trigonal Mg₄GeSiO₈ [P3m1], neutral point defect V_Mg (site 1 of 2), periodic cell with 28 atoms by DFT (PBE) => cell spin magnetic moment 2 μB, largest on-site spin moment 0.307 μB
trigonal In₆SbAs₂P₃ [P31m], point defect Sn_In (next to 2 As, 1 P and 1 Sb), 1 out of 18 by PET-OMat-S (machine-learned potential) => substitution energy 0.3 eV
HfZr2Se6 [R-3] by r²SCAN+D3(BJ) => effective mass of electrons 0.51 m₀
monoclinic YScN₂ [C2/m] by r2SCAN meta-GGA => cell length a 17.31 Å, b-axis lattice constant 3.335 Å, cell parameter along the c axis 5.788 Å, angle between the a and c axes of the conventional cell 109.5 deg
SnSiO4 [C2221] by DFT (PBEsol) => atomic volume 16 Å3/atom
trigonal In₈Te₂Se₃S₃ [P3m1], point defect Pb_In (site 6 of 8), 4.17% Pb-doped by PBEsol+D3(BJ) (remark: doubtful) => cell spin magnetic moment 0.274 μB, largest on-site spin moment 0.042 μB
Al3PAs2 [P3m1], (11-20) surface, 4.0 Å film by HSEsol => computed Eg^dir 2.924 eV
CoPtSi2 [Pmn21] by r2SCAN meta-GGA => density of electronic states g(E) within roughly 0.4 eV on either side of the Fermi level 0.206 states/eV per atom